Calculated properties

At the HSEsol level, Sc on Hf's site next to Ta on Hf's site in monoclinic HfO2 (P21/c) (in its lowest form at each charge) (remark: not checked against measurements) shows a trace of the relaxation volume tensor for q = +1, E_F at the VBM of -4.4 Å3 and a relaxation volume in charge state +1 with the Fermi level at the conduction band minimum of -2.6 Å3. According to DD-r²SCAN, substitutional Mg on the Si site neighboring substitutional Cl on the C site in 4H-carborundum (lowest-energy structure taken separately for each charge) (remark: not checked against measurements) has a trace of the relaxation volume tensor for q = -1, E_F at the VBM of 17.8 Å3, a relaxation volume in charge state -1 with the Fermi level at the conduction band minimum of 17.4 Å3, a biaxial strain coefficient of the formation energy ((001) plane, tensile strain positive) in charge state -1, Fermi energy at the valence-band maximum of -450 meV/%, a dE_f/dε for uniaxial stress ∥ [100] (ε > 0 in tension, q = -1, E_F = E_VBM, min. over orientations) of -238 meV/% and a max ∂E_form/∂ε for [100] uniaxial stress, tension positive, maximum taken over orientations, charge state q = -1, ε_F = VBM of -137 meV/%.